DFT results

LiMg₂In₂ [C2/m]; r2SCAN, from the optical spectrum; conduction-electron plasma energy 7.18 eV
SrCaTl4In2 [I4/mmm]; r2SCAN, from the optical spectrum; conduction-electron plasma energy 7.10 eV
SrPd [Cmcm]; r2SCAN, from the optical spectrum; conduction-electron plasma energy 2.14 eV
YPd₂Ga₃ [P6/mmm], wavelength: 633, thickness: 10; r2SCAN, from the optical spectrum; conduction-electron plasma energy 5.70 eV
LiBiSb2 [P4/mmm], wavelength: 300, thickness: 10; PBEsol, from the optical spectrum; conduction-electron plasma energy 9.26 eV
Ca₃Pt [Cmcm]; r2SCAN, from the optical spectrum; conduction-electron plasma energy 2.67 eV
TaNbW [I4mm]; r2SCAN, from the optical spectrum; conduction-electron plasma energy 7.17 eV
NaSc₄Se₅ [Immm]; r2SCAN+rVV10, from the optical spectrum; conduction-electron plasma energy 3.70 eV